Within HISS+SOC, Sc3GeTe2 in P-3m1 is found to have a calculated band gap of 0.00 eV. Within hybrid DFT (HSE06), lithium fluoride in P6_3/mmc is found to have a calculated band gap of 9.92 eV. In experiments on LiF (Fm-3m), the band gap is 13.6 eV (direct, at zone centre).